Calculated properties

Crystal; Method; Remark; Activation energy (E_a) relative to the adsorbed reactant state [eV]
elementary step MoO2I2* + * → MoOI2* + O* on Mo(111); r2SCAN+rVV10//rev-vdW-DF2; "the same calculation in rev-vdW-DF2 missed its lab check; a bond is so stretched that an adsorbate may be little more than its pieces; it probably has a faster way to split"; 0.70
on Ru(10-15), the step Ru(cyclo-C(CH2CH2)CHCHCHCHCH)(CH2CHCHCH2)(a) → Ru(CH2CHCHCH2)(a) + cyclo-C(CH2CH2)CHCHCHCHCH(a); RPBE//rev-vdW-DF2; "a bond is so stretched that an adsorbate may be little more than its pieces; the barrier may be too low, as DFT didn't follow the whole path"; 0.40